DFT results

compound; space group; case; method; remark; result
γ-tellurium(IV) oxide; -; uniaxial strain ∥ [001]: +1%; DFT-r2SCAN; -; mean electron effective mass 0.67 electron masses
Hg4SSe2Te; P-4m2; -; MACE-MPA-0+D3(BJ) (machine-learned potential); without LO-TO splitting; highest zone-center phonon frequency 206 cm⁻¹
V2Se; P4/nmm; uniaxial strain ∥ [001]: +2.4%; TASK; -; density of states within about 0.2 eV of the Fermi level 0.721 states/eV per atom
Ca3Cd2Ge4; C2/m; -; WC; -; density of states within about 0.2 eV of the Fermi level 0.200 states/eV per atom
W3MoSe4Te4; Cm; uniaxial strain ∥ [100]: +2%; MACE-MPA-0+D3(BJ) (machine-learned potential); -; volume 23.1 Å³ per atom
IrWO4; I41md; uniaxial strain ∥ [100]: +1.6%; CHGNet 0.3.0 (machine-learned potential); -; "energy relative to the unstrained cell 2.046 meV/atom; uniaxial stress, positive in tension 2.943 GPa"
SmYCo; Immm; -; PET-OMat-S (machine-learned potential); without LO-TO splitting; highest zone-center phonon frequency 196 cm⁻¹
TiAgZn2; Fm-3m; -; DFT-HSE06; -; bulk modulus 110 GPa